compound	space group	system	functional	remark	bulk modulus B [GPa]	expt.
VMnIrPt	Pmmm	-	MACE-MPA-0 (machine-learned potential)	-	220	-
MgPt6Pd	Fm-3m	-	hybrid DFT (HSE06)	-	229	-
Nb2TiAlC2	P6_3mc	-	DFT-PBEsol	-	192	-
PdAlSb	F-43m	-	hybrid DFT (HSE06)	-	103	-
MgHgSeTe	R3m	-	DFT-PBEsol	-	42	-
chalcopyrite CuGaSe2	-	at p = 0.5 GPa	PET-OMAD-S (machine-learned potential)	-	69	CuGaSe2 (chalcopyrite, I-42d) at ambient pressure: bulk modulus = 71 GPa
CaLuZn4	F-43m	-	PET-OMat-S (machine-learned potential)	-	59	-
Ta3WCo2	Fmm2	-	EAM (force field)	-	196	-
HfNb2TaC4	Pmm2	-	PET-OMat-S (machine-learned potential)	-	276	-
Cs2Al2P2S	C2/m	-	DFT-PBEsol	-	31	-
CrRu5	Cmmm	-	DFT-PBEsol	-	329	-
TiTa3C2	P3m1	-	SevenNet-0 (machine-learned potential)	doubtful: the cell is unstable against strain in DFT	216	-
SrCa2As2	P-3m1	-	PET-OMat-S (machine-learned potential)	-	36	-
Zr2VMo3N6	P312	-	PET-OMat-S (machine-learned potential)	-	288	-
BaLaO	P4/nmm	-	DFT-PBEsol	doubtful: it relaxed to a cell whose proportions differ from the given one's by over 8%	15	-
Hf3ZrCN3	Pm-3m	-	DFT (LDA)	-	294	-
SrAlGaTe4	I222	-	DFT-PBEsol	-	28	-
Nb3Cu	Cmmm	-	DFT (r2SCAN)	-	170	-
NaCaMgInBr6	R3	-	HSE03+SOC	-	23	-
GaAl3PSb3	Cm	-	DFT-PBEsol	-	59	-
K2AuCoO4	Pm	-	DFT-PBEsol	-	36	-
CdNb2O6	C2/m	-	DFT-PBEsol	-	112	-
Be2HgZnTe4	P3m1	-	SevenNet-0 (machine-learned potential)	-	46	-
K5AuBr4	C2/m	-	PET-OMAD-S (machine-learned potential)	-	15	-
NbSi2C3	P6_3mc	-	MACE-MPA-0 (machine-learned potential)	-	153	-
CsRbMg2Sb2	P4mm	-	PET-OMAD-S (machine-learned potential)	-	20	-
Zn2Cd3SSe4	Imm2	-	DFT-PBEsol	-	58	-
La2Ag2Al	Immm	-	DFT-PBEsol	-	67	-
MnNi2O6	P-31m	-	rVV10	-	76	-
Na2PbSe2	P-3m1	-	PET-OMAD-S (machine-learned potential)	-	33	-
Ag2CdSnTe4	I-42m	-	PET-OMat-S (machine-learned potential)	-	36	-
LiTlHfF6	P312	-	DFT-PBEsol	-	27	-